First-principles data

Rh (Fm-3m), Ar at an interstitial site, in a 1 bar argon atmosphere, barring compound formation; RPBE on rescaled r2SCAN geometries (remark: not checked against measurements; the small cell strains the interstitial, raising its energy); log10 of the argon solubility (atoms per host atom) at 100 °C -173.7; log10 of the argon solubility (atoms per host atom) at 400 °C -99.4; log10 of the argon solubility (atoms per host atom) at 800 °C -65.0